First-principles data

When HfZrGe2(010) (space group Pmc2_1, #26) (10.7 Å film) is calculated with r2SCAN+D3(BJ), the DOS near E_F (about ±0.2 eV) is 0.664 states/eV per atom. When Mg5Ag4Cu (space group P4/mmm) is calculated with r2SCAN, the volume per atom is 17 Å³ per atom. When Ga8As7Sb (space group P3m1) is calculated with HSE06, the calculated maximum gap around the Fermi energy is 0.408 eV and the calculated highest occupied to lowest unoccupied eigenvalue gap is 0.408 eV. When a neutral zinc-on-bismuth antisite in ZnGaBi (space group F-43m, #216) (24-atom cell) is calculated with r2SCAN+SOC, the calculated highest occupied to lowest unoccupied eigenvalue gap is 0.000 eV.